DFT-r2SCAN predicts that a neutral P vacancy (next to 2 Nb and 4 Ta) in orthorhombic MoNbTaP3 (space group Amm2) (30-atom cell) has an average nearest-neighbor outward relaxation at the defect site of 0.015 angstrom and a maximum change in position of a host atom of 0.048 angstrom. r2SCAN+D3(BJ) predicts that rhombohedral KFrCl2 (space group R-3m) has an average volume per atom of 36.9 Å³/atom.